GGA-PBEsol gives RuCoSi4 (P4/mmm, No. 123) (4 GPa) a density of states within about 0.2 eV of the Fermi level of 0.399 states/eV per atom.

GGA-PBE gives BaCaSi4 (P2/m, No. 10) (under uniaxial strain of -1% in the [010] direction) a density of states within about 0.2 eV of the Fermi level of 0.190 states/eV per atom, an energy relative to the unstrained cell of 0.699 meV/atom and a uniaxial stress, positive in tension of -0.957 GPa.